DFT results

orthorhombic InAl3P4 in Pmn21, orthorhombic, substitutional silicon impurity at the phosphorus site (SiP) / r²SCAN, against HSE06's band edges / dopant acceptor ionisation energy from the valence-band edge: 0.58 eV / deepest defect energy level (above the VBM or below the CBM, whichever is closer): 0.58 eV